* amorphous HfO2 with 6.7 OH per nm², band of the rock of CH3 bonded to Si (mixed with the antisymmetric Si-C stretch of CH3 bonded to Si; bend of OH bonded to two Hf; the 2nd highest in wavenumber of 3 such; 2 modes per cell) at the reacting site after the step O-H* + SiMe3(NMe2) → O-SiMe3* + HNMe2, 1.2 nm² cell: r2SCAN+rVV10 (remark: such values missed their lab check in r2SCAN+rVV10; one small patch, and a learned potential made the glass; the product may have lower forms) lowest harmonic frequency in the band 739 cm^-1, highest harmonic frequency in the band 749 cm^-1